| formula | space group | case | functional | remark | result |
|---|---|---|---|---|---|
| wurtzite GaN with Yb on 16.7% of the cation sites | - | stress-free, one quasi-random Ga40Yb8N48 cell | r2SCAN+rVV10 | this method missed its lab check | ε∞ perpendicular to c 5.65; εzz^∞ (z ∥ c) 5.78 |
| regular Si-N bond near the interface of Si3N4 on the polar faces of GaN | - | 1.1 Å into the amorphous Si3N4 from interface 2, the N face, (000-1), of GaN against Si3N4, total charge 0, reaction: Si-N + HF → Si-F + H-N | HSE06 + transition-state theory with a kT/h prefactor | one path at one site in one model; the bonds that change differ from those named; may include a change elsewhere in the stack; not checked against measurements | log10 of the forward rate constant (s⁻¹) from the ZPE-corrected barrier at 125 °C -23.8; log10 of the forward rate constant (s⁻¹) from the ZPE-corrected barrier at 400 °C -8.6; log10(k_rev/s⁻¹) with zero-point energy correction at 125 °C -27.9; log10(k_rev/s⁻¹) with zero-point energy correction at 400 °C -11.0 |
| Cl-covered TiN(100) at a coverage of 16.8 Cl atoms/nm², starting from the clean surface | - | reaction Cl(g) → Cl(surface), lateral cell area of 0.71 nm² | r2SCAN+rVV10 | not checked against measurements; a rebuilt layer, which a real surface needn't reach; the slab may be too thin | mean energy change of the reaction on going from zero to this coverage -3.08 eV |
| hydroxylated alpha-Al2O3 (0001) carrying 15.3 × 10¹⁴ bridging OH/cm² | - | band of the bend of OH bonded to two Al (mixed with the rock of CH3 bonded to Si; the 3rd highest in wavenumber of 3 such; 2 modes per cell) at the reacting site after the step O-H* + SiMe3Cl → O-SiMe3* + HCl, lateral cell size 1.4 nm² | HSE06-D3(BJ) | such values missed their lab check in r2SCAN+rVV10; the product may have lower forms | intensity-weighted centroid of the harmonic frequencies 803 cm⁻¹ |
| AlH2(N(CH3)2) on the Al/Sc termination of Al3Sc(111) | - | - | RPBE//rev-vdW-DF2 | the same calculation in rev-vdW-DF2 missed its lab check | Ead (negative = bound) -1.10 eV; ΔEf [Al(s), CH4(g), NH3(g), H2(g) reference] 1.67 eV |
| initially bare NiAl(110), after adsorbing 4.3 F per nm² | - | 0.92 nm² cell | r2SCAN+rVV10 | a rebuilt layer, which a real surface needn't reach; from a provisional projection | mean ICOHP of the intact Ni–Al back bonds before modification, for surface Ni bonded to 1 F of the added atoms -1.56 eV; post-modification mean ICOHP of surviving back bonds to Al at surface Ni bonded to 1 added F -1.43 eV |
| the reaction CH3CHCH* → CH3CCH* + H* on Si-terminated tetragonal MoSi2(112) | - | - | rev-vdW-DF2 | not checked against measurements | ΔE_rxn (species adsorbed separately) -0.01 eV |
| CHC* → CH* + C* on Mo(321) | - | - | harmonic transition-state theory on r2SCAN+rVV10//rev-vdW-DF2 | the same calculation in rev-vdW-DF2 missed its lab check on barriers | log10 of the forward rate constant in s⁻¹ at 200 °C -1.7; log10 of the forward rate constant in s⁻¹ at 300 °C 0.9; log10 of the forward rate constant in s⁻¹ at 400 °C 2.8; 300 °C reverse rate constant per site at unit coverages, log10(k/s⁻¹) 2.7 |
| Co | P63/mmc | densely packed steps that alternate between A and B on the (0001) facet, average of the two alternating single-layer steps on the unreconstructed stepped (01-18) surface with 8.5 Å wide terraces | DFT-PBEsol | - | reduction in step energy per period due to relaxation 38 meV; number of missing neighbors within 2.92 Å per step period, in excess of those of the terraces 2; repeat distance along the step 2.45 angstrom; ledge height 1.98 angstrom |
| isolated slab with 4 metal-atom layers built from bulk P42/nmc HfO2 in the (001) orientation | - | reference cell for hkl: 3.6 × 3.6 × 5.2 Å, adsorbate loading per face: 2 H2O per 25 Å² | HSE06 on r2SCAN+rVV10 geometries | not checked against measurements; the film left that phase as it relaxed, and what it became depends on the search; sensitive to the arrangement of H | absolute electrostatic potential energy difference between the vacuum regions on either side of the slab 0.00 eV |
| Ag | Fm-3m | substitutional Ru atom (Ru_Ag) | DFT-r2SCAN | it's magnetic in only some functionals | point-defect relaxation volume from a 216-site supercell calculation -2.6 Å3; distance from the point-defect atom to the closest silver atom 2.88 angstrom; Bader charge of the Ru defect atom 0.04 e; Ru defect site moment along the supercell's total magnetic moment 1.62 μB |
| isolated slab with 6 metal-atom layers built from bulk ferroelectric Pca21 Hf0.5Zr0.5O2 in the (100) orientation | - | polar axis: c, ordering: alternate Hf and Zr planes, adsorbate loading per face: 4 H2O per 26 Å² | LDA on r2SCAN+rVV10 geometries | not checked against measurements; some molecules are loosely bound and turn easily; sensitive to the arrangement of H | vacuum level step across the film (positive-polarization side minus negative-polarization side) -0.25 eV |